Computed values

BEEF-vdW predicts that a Ti substitutional on vanadium in trirutile Ta2VO6 (substitution level 1/4) (remark: not the ground state) has a cell spin magnetic moment of 10.97 μ_B and a largest local spin magnetic moment μ_spin of 2.392 μ_B. HSEsol gives Sb substituting for Se (site 2 of 3) in HfPt2S3Se3 (space group P3m1) (1 in 12) (remark: doubtful) a cell spin magnetic moment of 0.000 μ_B and a largest local spin magnetic moment μ_spin of 0.000 μ_B.